Simulation summary

| Crystal | System | Functional | Remark | Transition level above valence band of amorphous In2O3 (0/-1) [eV] |
|---|---|---|---|---|
| extra O atom at an interstitial site near the amorphous HfO2/amorphous In2O3 interface | d = 5.0 Å from interface 2 into a-In2O3, first shell: 2 In / 1 O (charge +2), 3 In (charge -2) | TASK | one site in one model; a metastable level in HSE06; the glass itself may hold the carrier; includes a wider rearrangement of the stack; the defect moves or rebonds away from this site; not converged with the cell's size; the same calculation in HSE06 missed its lab check | 1.74 |